According to r2SCAN+rVV10, CoGa₃(001) with an Al(100) overlayer, lattice match 3 has an interfacial work of separation of 2.75 J m⁻², a shortest distance across the interface of 2.35 Å and a V_CPD of -0.184 eV.
At the r2SCAN+rVV10 level, InAs(100) with a CoCr₂O₄(100) overlayer, lattice match 2 shows an interfacial work of separation of 1.64 J m⁻², a shortest distance across the interface of 2.14 Å and an interfacial dipole energy of 1.12 eV.
At the r2SCAN+rVV10 level, I41/amd Sn(110) on P6/mmm LaZn5(10-10), fit 2 shows an interfacial work of separation of 2.07 J m⁻², a shortest distance across the interface of 2.61 Å and a V_CPD of 0.487 eV.
According to r2SCAN+rVV10, I-42d MgGeP2(100) on I4/mmm Sr2TiO4(001) has an interfacial work of separation of 0.735 J m⁻², a shortest distance across the interface of 1.70 Å and an interfacial dipole energy of 3.95 eV.